formula & space group & functional & calculated minimum direct band gap [eV] & calculated band gap including spin-orbit coupling [eV] \\
\hline
Zr$_2$CN$_4$ & P$\bar{3}$m1 & hybrid DFT (HSE06) & 3.40 & 3.04 \\